r2SCAN+rVV10 gives RbGe2Cl5 (space group Cmcm) a mean atomic volume of 27.4 Å³/atom.